First-principles data

r2SCAN run on amorphous InGaZnO4, O atom (bonded to 2 In and 1 Ga; 3.74 Å from the defect) at an O vacancy (charge 0; the missing O was bonded to 1 Ga and 3 Zn; nearest metals Ga at 1.5 Å, Zn at 1.5 Å, Zn at 2.6 Å, Zn at 2.7 Å and Ga at 3.6 Å) (remark: such values missed their lab check; a learned potential made the glass) finished: NQCC C_Q for ¹⁷O = 5.23 MHz, η (EFG) = 0.24